{"compound": "LiNiPO₄", "space_group": "No. 7", "method": "r2SCAN+U", "mass density [g cm⁻³]": 3.29, "energy relative to the most stable decomposition products [meV/atom]": 96}
{"compound": "Ca₃Sb₂", "space_group": "No. 220", "method": "r²SCAN", "mass density [g cm⁻³]": 3.67, "energy relative to the most stable decomposition products [meV/atom]": 146, "crystal binding energy relative to isolated atoms [eV/atom]": 3.34}
{"compound": "K2PdO3", "space_group": "C2/m", "system": "no spin", "method": "PBE", "E_form [eV/atom]": -0.9}
{"compound": "K₂NiI₆", "space_group": "No. 225", "method": "r2SCAN+rVV10", "E_form [eV/atom]": -0.8}